r2SCAN+U+rVV10 gives Fe(CF3SO3)2·6H2O in P-1 a mean Bader basin volume (Fe) of 9.6 Å³, a mean Bader basin volume (H) of 1.8 Å³, a mean Bader basin volume (C) of 3.2 Å³, a mean Bader basin volume (S) of 4.9 Å³, a mean Bader basin volume (O) of 17.5 Å³ and a mean Bader basin volume (F) of 15.2 Å³.
r2SCAN gives GaGePt2Sr in P4/nmm a mean Bader basin volume (Sr) of 17.6 Å³, a mean Bader basin volume (Pt) of 24.8 Å³, a mean Bader basin volume (Ga) of 15.2 Å³ and a mean Bader basin volume (Ge) of 16.2 Å³.
r2SCAN+rVV10 gives Ce3Rb4S8Th in R-3m a mean Bader basin volume (Rb) of 28.0 Å³, a mean Bader basin volume (Ce) of 21.2 Å³, a mean Bader basin volume (Th) of 21.8 Å³ and a mean Bader basin volume (S) of 34.0 Å³.
r2SCAN predicts that BaGeNi2 in Pmmn has a mean Bader basin volume (Ba) of 28.3 Å³, a mean Bader basin volume (Ni) of 16.2 Å³ and a mean Bader basin volume (Ge) of 21.2 Å³.